We ran rev-vdW-DF2//r2SCAN+rVV10 on the etch step (*O)3Si(CH3) + HF(g) + NH3(g) → (*O)3SiF + CH4(g) + NH3(g) (HF replacing CH3, with NH3 as the proton's relay) on non-crystalline SiO2 carrying 4.1 Si-CH3 moieties per nm² (at the Si atom initially coordinated to three O at 1.61, 1.64 and 1.66 Å and one C at 1.84 Å, breaking the 1.84 Å bond, 1.45 nm² supercell) (remark: r2SCAN+rVV10 missed its lab check on barriers; a higher saddle may lie on the way; may include the release of crowding strain; one patch of a glass that a learned potential made; one site of one small amorphous model; the saddle covers only a later part of the step; the saddle covers only part of the step) and found that its reverse activation energy relative to the adsorbed products is 2.44 eV.
When the etch step (*O)(*Si)(*SiH)SiF + HF(g) + H2O(g) → (*O)(*SiH)SiF2 + *SiH + H2O(g) (HF breaking the Si-Si back bond, with H2O as the proton's relay; O inserted in one of its back bonds) on (100) silicon with a 2×1 dimer reconstruction and every dimer atom singly H-terminated (1.18 nm² slab model) is calculated with HSE06-D3(BJ)//r2SCAN+rVV10 (remark: r2SCAN+rVV10 missed its lab check on barriers; a higher saddle may lie on the way; the saddle covers only a later part of the step; the saddle covers only part of the step), the reverse activation energy relative to the adsorbed products is 1.84 eV.